Crystal & System & Method & Remark & Minimum Ta–Ta pair distance r$_{min}$ [Å] & Minimum Ta–Co pair distance r$_{min}$ [Å] & Minimum Co–Co pair distance r$_{min}$ [Å] \\
\hline
amorphous Co$_{65}$Ta$_{35}$ (a-Co$_{65}$Ta$_{35}$) & melt-and-quench model, FM starting guess for the moments & GGA-PBEsol & from only two cells; a learned potential made the glass & 2.78 & 2.27 & 2.18 \\